Al vacancy near the interface of SiO₂ on the polar faces of Al₀.₂₅Ga₀.₇₅N, Al₀.₂₅Ga₀.₇₅N (0001̄) N-face against SiO₂, interface 2, 3.9 Å into Al₀.₂₅Ga₀.₇₅N, site bonded to 4 N by HSE06 (remark: one site in one model; a metastable level; not converged with the cell's size; this method missed its lab check) -> -1/-2 CTL relative to the Al₀.₂₅Ga₀.₇₅N VBM 1.64 eV, EC − Et (-1/-2, Al₀.₂₅Ga₀.₇₅N) 2.08 eV, Et − Ev (-1/-2), a-SiO₂ 2.57 eV, depth of the (-1/-2) defect level below the conduction band edge of amorphous SiO₂ 4.90 eV